Compound; Space group; Functional; Magnitude of e²qQ/h at the Ga site [MHz]; Position of the highest-frequency peak in the gallium NQR spectrum [MHz]
Pd2Au6Ga; P-1; r2SCAN meta-GGA; 27.0; 13.9